First-principles data

r²SCAN (on a learned potential's structures, which DFT didn't relax again where its forces were small, with any size correction from that potential's own relaxations) gives Zn₃TeO₆ in R3̄ (ion: Zn, by: vacancy, directions: 3) a migration barrier Em for 3D Zn diffusion by the vacancy mechanism of 0.87 eV.